First-principles data

Task: estimate the HSE06 on r2SCAN geometries result for an O atom (neighbours Ga at 1.80 Å (which has 4 O), Ga at 1.91 Å (5 O), Ga at 1.96 Å (4 O); 2.47 Å from the defect) at an O vacancy holding two H (charge 0; as two H on metals; the missing O was bonded to 2 Ga and 1 Zn; nearest metals Ga at 1.7 Å, Zn at 1.8 Å, Ga at 2.1 Å, Ga at 3.0 Å and Ga at 3.3 Å) in non-crystalline Ga-Zn oxide of metal composition Ga:Zn = 2:1 (remark: such values missed their lab check; a learned potential made the glass).
Answer: ¹⁷O quadrupolar coupling constant C_Q 5.49 MHz and η (EFG) 0.60